Simulation summary

Compound, Symmetry, System, Theory, Result
SrAg5Te4, "Immm, #71", -, r2SCAN+rVV10, reflectivity at 450 nm 31 %; reflectivity at 550 nm 26 %; reflectivity at 633 nm 24 %; reflectivity at 650 nm 23 %
C9H11AlO2S, "P-1, #2", -, r2SCAN+rVV10, K0 10 GPa
Ba4FeRe2O12, "C2/m, #12", -, r2SCAN+U, net magnetic moment μ 0.00 μ_B/atom
LaScPt2Si2, "P-3m1, #164", -, r²SCAN, average interband contribution to Im(ε) in the 800–2500 nm range 19
Cs2CuBr7, "I4/mmm, #139", -, r2SCAN+rVV10, hole effective mass in the ab plane 1.1 m_0; hole effective mass along c 14 m_0
TiFePd6, "P4/mmm, #123", -, r²SCAN, shear modulus 81.0 GPa; modulus of elasticity 213 GPa; Poisson's ratio ν 0.31; density 10.6 g cm⁻³; hydrostatic bulk modulus 191 GPa; A^U 0.77
ordered Ba0.5Sr0.5In, "Fm-3m, #225", -, r²SCAN, plasma frequency ωp 4.01 eV; √⟨v_F²⟩ 6.08 ×10⁵ m/s; bulk resistivity × electron mean free path 20.4 ×10⁻¹⁶ Ω m²
SrPd5Si3, "Cmcm, #63", -, r²SCAN, CIELAB lightness 79; color coordinate a* 1; yellowness (b*) 4; C* (CIELAB color) 4
Sn2GeF6, "P-1, #2", -, r²SCAN, K0 15 GPa
ZnInAlSe4, "I-4, #82", -, HSE06, theoretical band gap Eg 2.55 eV
LaAuSn, F-43m, -, r²SCAN, ΔEf -0.95 eV per atom
Ag2CuF4, Cmmm, -, HSE06, theoretical smallest direct gap 2.89 eV
Y3Cu2Sn4, "C2/m, #12", -, r²SCAN, average interband contribution to Im(ε) in the 800–2500 nm range 25
RaYCuFeO5, P4mm, -, r2SCAN+U, volume 13.3 Å³/atom
Sr2NiIn2, "C2/m, #12", -, r²SCAN, electron occupation of the 3d subshell per nickel atom 9.0; centre of gravity of the occupied Ni 3d states with respect to the Fermi energy -1.38 eV; electron occupation of the 5s subshell per indium atom 1.5; centre of gravity of the occupied In 5s states with respect to the Fermi energy -5.35 eV; electron occupation of the 5p subshell per indium atom 2.7; centre of gravity of the occupied In 5p states with respect to the Fermi energy -1.69 eV
TiFe2Co5, "I4/mmm, #139", -, r²SCAN, electron occupation of the 3d subshell per titanium atom 3.0; centre of gravity of the occupied Ti 3d states with respect to the Fermi energy -2.68 eV; electron occupation of the 3d subshell per iron atom 6.6; centre of gravity of the occupied Fe 3d states with respect to the Fermi energy -3.42 eV; electron occupation of the 3d subshell per cobalt atom 7.8; centre of gravity of the occupied Co 3d states with respect to the Fermi energy -2.82 eV
Na7Ga2P5, "P21/m, #11", -, r²SCAN, CBM effective mass 0.48 m_0
Mg2ZnF6, "Pnnm, #58", -, r2SCAN shifted to the HSE06 gap, optical absorption edge at 1 μm⁻¹ (direct transitions only) 8.85 eV; theoretical absorption onset energy minus bandgap 0.96 eV; optical absorption edge at 10 μm⁻¹ (direct transitions only) 9.49 eV; α_direct at λ = 589 nm 0.00 per μm; photovoltaic efficiency limit of a 0.5 μm film from direct optical transitions 0.0 %
Ca2SnBi5, Cmmm, -, r2SCAN+rVV10, reflectivity at 450 nm 71 %; reflectivity at 550 nm 75 %; reflectivity at 633 nm 81 %; reflectivity at 650 nm 81 %
Sr4GaBi, "C2/c, #15", -, r²SCAN, net spin moment with SOC 0.93 μB per formula unit
ScNb5C5, "C2/m, #12", -, r²SCAN, ε′(633 nm) 7.8; imaginary part of the dielectric constant at a wavelength of 633 nm 20
La6Au2NS, "P21/c, #14", -, r2SCAN+rVV10, partial DOS of La 5d states at EF per eV and La atom 0.94; partial DOS of La 4f states at EF per eV and La atom 0.088; partial DOS of Au 5d states at EF per eV and Au atom 0.074; partial DOS of N 2p states at EF per eV and N atom 0.063; partial DOS of S 3p states at EF per eV and S atom 0.038
YScAu6, "Pmm2, #25", -, r²SCAN, average net Bader charge per Y atom 1.85 e; average net Bader charge per Sc atom 1.73 e; average net Bader charge per Au atom -0.60 e
NaLiGa2Si4O12, "C2, #5", -, r²SCAN, volume 10.3 Å³/atom
Cs2Li2PbBr6, "C2/m, #12", -, r2SCAN+rVV10 shifted to the HSE06 gap, "refractive index at 589 nm in a direction 11° from the a axis 1.82; refractive index along the b axis at 589 nm 1.83; refractive index (589 nm, 37° from c) 1.87"
Rb2AgCoO4, "Amm2, #38", -, r2SCAN+U, ΔEf -1.11 eV per atom
HfTi2Ge, "Cmcm, #63", -, r²SCAN, elastic tensor component C44 84.2 GPa; elastic tensor component C55 111 GPa; elastic tensor component C66 86.5 GPa
K2PbZrTe4, "P2/m, #10", -, r2SCAN+rVV10, hole effective mass at 4° from the a axis 0.26 m_0; effective hole mass parallel to b 0.41 m_0; hole effective mass at 4° from the normal to the ab plane 2.3 m_0
Li2AgNpCl8, "P-1, #2", 237Np Mössbauer parameters, r²SCAN, "δIS (Np, rel. to NpAl2) -6 mm/s"
tantalite-(Mn) (manganese tantalate), -, -, HSE06, theoretical band gap Eg 3.21 eV
MnSnS2, "R-3m, #166", -, r2SCAN + SOC, magnetic polarization J (spin only) 0.51 T
HfIr6Al5, "Immm, #71", -, r²SCAN, volume 14.2 Å³/atom